First-principles data

Task: estimate the ωB97X-D3(BJ) result for gaseous La(iPr-fmd)3 (name: tris(N,N'-diisopropylformamidinato)lanthanum).
Answer: q_Hirshfeld(La) 0.72 e and Hirshfeld charge on each N,N'-diisopropylformamidinato ligand -0.24 e